With ωB97M-V//r²SCAN+rVV10, we obtain for an inhibitor layer of pinacolborane (bound by HBpin + H* → BC6H12O2* + H2) on OH-terminated amorphous SiO2 (4.1 OH nm⁻²) (surface cell area 1.45 nm²) (remark: r2SCAN+rVV10 missed its lab check on layers' densities and losses; one patch of a glass that a learned potential made; sensitive to the site; the slab has a lower form; this layer may not form) a θ_sat, until sites run out or further molecules gain over 1.0 eV less than the first of 2.8 molecules per nm².
With r²SCAN+rVV10, we obtain for monoclinic (P21/c) ZrO2 with La on 12.5% and Ce on 6.25% of cation sites and compensating vacancies on 3.12% of O sites (σ = 0, single SQS configuration, Zr26La4Ce2O62) an effective coordination number of La of 6.7, a mean La bond length of 2.401 Å, an effective coordination number of Zr of 6.4, a mean Zr bond length of 2.141 Å, an effective coordination number of Ce of 6.6 and a mean Ce bond length of 2.275 Å.
Calculations on a single gas-phase pair of neutral Cl and Ge atoms (lowest electronic state found, positive when Ge carries the partial positive charge) with scalar-relativistic r²SCAN yield a dipole moment at a separation of 1.8 Å of -0.72 D and a dipole moment at a separation of 2 Å of 0.48 D.
With LAK ΔSCF on r²SCAN geometries, we obtain for an O atom (neighbours Ga at 1.85 Å (which has 4 O), Ga at 1.88 Å (4 O), In at 2.12 Å (5 O); 2.57 Å from the defect) at an O vacancy (charge 0; the missing O was bonded to 1 In, 1 Ga and 1 Zn; nearest metals Zn at 1.5 Å, Ga at 1.6 Å, In at 2.5 Å, Ga at 3.1 Å and Ga at 3.1 Å) in amorphous In-Ga-Zn oxide (In:Ga:Zn = 1:3:2) (remark: not checked against measurements; a learned potential made the glass) an O 1s XPS binding energy shift vs. the mean over O atoms in the defect-free film of 0.62 eV.
Calculations on the Mo(110) surface reaction Cp → cyclo[CCHCHCHCH] + H (all species adsorbed) with rev-vdW-DF2 yield a length of the breaking C-H bond in the transition state of 1.51 Å, an abs(ν_imag) at the TS, rigid slab of 1122 cm-1, a q_Bader(ads) at the TS of -0.95 e and a ZPE difference between transition state and initial state of -0.14 eV.
With r²SCAN+rVV10//rev-vdW-DF2, we obtain for C2H2* → 2 CH* on Si-terminated NbSi2(10-12) (remark: the same calculation in rev-vdW-DF2 missed its lab check) an activation barrier relative to the adsorbed reactant of 0.94 eV and an E_a,app (from the gas-phase reactant) of -2.01 eV.
Calculations on the fragmentation of adsorbed SiHN(CH3)2 into N(CH3)2 and SiH adspecies on Si-terminated CoSi2(111) with RPBE//rev-vdW-DF2 (remark: not checked against measurements) yield a Δ_rE for separately adsorbed species of -0.10 eV.
Calculations on the reaction Si-H + NH3 → Si-NH2 + H2 of one molecule with one Si-H bond in Si40C44H60 model of a-SiC:H at 42 at% H (for one typical Si–H bond of length 1.49 Å, with Si bound to 2 H and 2 C and the departing H bound to 1 Si) with r²SCAN+rVV10 (remark: the glass is a bond-switching model) yield a ZPE correction to the energy of the reactant complex (relative to the isolated molecule and pristine glass) of 0.07 eV, a ZPE(TS) − ZPE(free gas) − ZPE(empty glass) of -0.06 eV and a change in zero-point energy on reaction, from the free gas and the empty glass to the reacted glass and the free by-product of -0.16 eV.
With r²SCAN+rVV10, we obtain for a metal-ferroelectric-metal stack of (111)-oriented Pca2_1 Hf0.5Zr0.5O2 and Rh(111) electrodes at zero bias (6 cation planes thick, ordered alloy, fcc Rh strained to fit the film, abrupt single-domain model, polarization counted from cubic fluorite, polarized from bottom to top, with one O vacancy just under cation plane 6 from the bottom (by its place in the cubic fluorite), on a site that is threefold in the bulk, one per 45 Å², neutral cell, planes counted from the interface that the polarization points away from) (remark: not checked against measurements) an average atoms-in-molecules (AIM) charge per cation in cation layer 1 of 2.59 e, an average atoms-in-molecules (AIM) charge per cation in cation layer 2 of 2.67 e, an average atoms-in-molecules (AIM) charge per cation in cation layer 3 of 2.67 e, an average atoms-in-molecules (AIM) charge per cation in cation layer 4 of 2.67 e, an average atoms-in-molecules (AIM) charge per cation in cation layer 5 of 2.66 e and an average atoms-in-molecules (AIM) charge per cation in cation layer 6 of 2.44 e.
Calculations on intact adsorbed AlMe3 on bare MgO(100) (coverage 0.71 per nm²) with r²SCAN on r²SCAN+rVV10 geometries yield a change in the vacuum energy level from the adsorbate-free to the adsorbate-covered surface of 0.48 eV.
With r²SCAN+rVV10, we obtain for pseudomorphic Al on Fe(100) (2 monolayers) a WF of 4.33 eV, a nearest-neighbor distance from the first layer to substrate Fe of 2.49 Å, an average Bader charge of the first-layer atoms of 0.96 e and a magnitude of the Hirshfeld spin moment per top-layer atom of 0.08 μB.
Calculations on an In atom (neighbours O at 2.05, 2.10, 2.17, 2.17 and 2.26 Å; nearest metal Ga at 3.27 Å; 2.71 Å from the defect) at interstitial H (charge +1; as a hydroxyl; nearest metals In at 2.7 Å, In at 2.7 Å, In at 2.9 Å, Ga at 2.9 Å and In at 3.0 Å) in amorphous ternary oxide containing indium and gallium in a mole ratio of 1 to 1 with r²SCAN (remark: such values missed their lab check, which had only other elements; a learned potential made the glass) yield a C_Q(¹¹⁵In) of 206 MHz and a η_Q of 0.87.
Calculations on fluorine incorporated on the oxygen sublattice in ordered Hf0.5Zr0.5O2 (space group P-1) (ordered alloy, Wyckoff position 2i with 1 Hf, 2 Zr and 1 O neighbors at an average distance of 2.20 Å, most favorable growth conditions for this defect, Δμ_F = -4.97 eV, Δμ_O = -5.42 eV) with r²SCAN with HSE06 band edges (remark: not checked against measurements) yield a defect formation energy of the +1 charge state for E_F at the valence band edge of -4.17 eV and a formation energy with the Fermi level at midgap of -1.49 eV.
With RPBE on rescaled r²SCAN geometries, we obtain for a free-standing 0.31 nm thick (010) film of RhSi (space group Pnma) (2 atomic layers, 300 K, current along [100]) (remark: not checked against measurements; very sensitive to the Fermi level) a ballistic electrical conductance per unit transverse length of 1.57 G₀/nm, a ballistic Landauer conductance per cross-sectional area G/A of 0.389 ×10¹⁵ S/m², a ballistic conductance per unit area normalised by its bulk value of 3.36 and a σ/σ_bulk (same constant τ) of 7.16.
With r²SCAN+rVV10, we obtain for EtI adsorbed on bare Ru(0001) (molecular adsorbate, areal density 0.99 nm⁻²) (remark: at best metastable, as a reacted form is lower in r2SCAN+rVV10) a deformation energy of the surface of 0.07 eV, an E(adsorbate in adsorbed geometry) − E(relaxed free adsorbate) of 0.04 eV, an interaction energy of the strained adsorbate and surface in the distortion/interaction analysis of -1.73 eV and a non-local van der Waals contribution to the adsorption energy of -0.50 eV.
Calculations on Ga-doped wurtzite Al0.67Sc0.33N with Ga on 8.33% of cation sites (film orientation (0001), biaxial strain -1%, one Al28Sc16Ga4N48 SQS, switching path: uniform, via layered hexagonal) with r²SCAN (remark: not checked against measurements) yield a switching barrier E_b of 324.6 meV per formula unit and an energy difference between the reversed and initial states at fixed dopant positions of 1.7 meV per formula unit.
With PBE0-D3(BJ)//ωB97X-D3(BJ), we obtain for the gas-phase ion-pair formation e⁻ + nPrOH → CH3CH2CHOH⁺ + H⁻ + e⁻ (parent molecule: 1-propanol) (remark: not checked against measurements) a 0 K thermochemical limit for the reaction of 9.79 eV.
With DD-PBE0, we obtain for substitutional N at the O site in a-InGaZnO with In:Ga:Zn = 3:1:2 (site: O, original coordination: 3 In (2.03, 2.05, 2.08 Å), Fermi level: CBM, reference states: ½N2 and ½O2) (remark: a learned potential made the glass; not checked against measurements, and a related check on crystals missed; a single hole may be bound too weakly; one site in one model) a formation energy in charge state 0 of 4.68 eV.
With scalar-relativistic r²SCAN, we obtain for a single gas-phase pair of neutral Te and Ir atoms (spin treatment: unrestricted, state: lowest found) (remark: spin-contaminated, so the true ground state's may differ) a N↑ − N↓ at 0.6 Å separation of 1.
Calculations on SiH2N(CH3)2 adsorbed on W(110) with RPBE//rev-vdW-DF2 (remark: the same calculation in rev-vdW-DF2 missed its lab check) yield a formation energy ΔE_f with respect to gaseous CH4, NH3, SiH4 and H2 of 0.43 eV.
Calculations on the etch step (*Si)2SiCl2 + HCl(g) → (*Si)SiCl3 + *SiH (HCl breaking the Si-Si back bond; once the site has reacted with 1 HCl) on Si(111), with one Cl on each top Si atom (1.15 nm² cell) with r²SCAN+rVV10 (remark: includes the strain of a crowded layer) yield a ZPE correction to the activation energy from the adsorbed state of -0.08 eV, a zero-point vibrational energy correction to the TS energy, with separated reactants as the zero of energy of -0.05 eV, a ΔZPE_ads (before reaction) of 0.02 eV and a ZPE(product) − ZPE(separated reactants) of 0.07 eV.
Calculations on the reaction CH3OH* → CH2OH* + H* on Ir(211) with harmonic transition-state theory on RPBE//rev-vdW-DF2 yield a 200 °C forward rate constant, log10(k/s⁻¹) of 7.6, a 300 °C forward rate constant, log10(k/s⁻¹) of 8.4, a 400 °C forward rate constant, log10(k/s⁻¹) of 9.0, a log10 of the backward rate constant in site⁻¹ s⁻¹ at 300 °C and unit coverages of 2.7 and a base-10 logarithm of the reactive sticking coefficient at 300 °C of -5.8.
Calculations on the reaction Zn* + SiCl4(g) → [1 Si in Zn's place, with 2 Cl adsorbed]* + ZnCl2(g) at a top Zn atom (originally bonded to 3 O) on clean (10-10) facet of wurtzite-structure ZnO (1.34 nm² supercell) with r²SCAN+rVV10 (remark: not checked against measurements) yield an energy of reaction for the conversion of -2.96 eV.
Calculations on the gas-phase reaction SiH3(NEt2) → SiH2 + HNEt2 with PBE0-D3(BJ) (remark: not checked against measurements; the saddle lies below the separated products) yield an enthalpy of activation, ΔH‡, at T = 298 K for one step of 257.7 kJ/mol and an entropy of activation at 298 K and 1 bar (one step) of -6 J/(mol K).